When Cd5S3SeTe [R3m] is calculated with PET-OMat-S (machine-learned potential), the volume is 29 Å³ per atom.

We ran r2SCAN meta-GGA on a (010) film of TaNb3Ru4 (about 12 Å thick (on the ordered crystal's own axes), with V for the outermost Nb) and found that its density of states within about 0.2 eV of the Fermi level is 0.800 states/eV per atom.